Computed values

Compound  Case  Functional  Remark  E_sol (vs. free gas, < 0 if bound) [eV]
hydrogenated amorphous silicon, with 10% H (modelled as H12Si108)  one HF molecule, at one cell's lowest site, centred 2.64 Å from the nearest atom of the undisturbed glass, closest contact H to Si 2.40 Å  PBE0-D3(BJ) on r²SCAN+rVV10 geometries  not checked against measurements; a learned potential made the glass; for the intact gas, which may also react with the glass  -0.31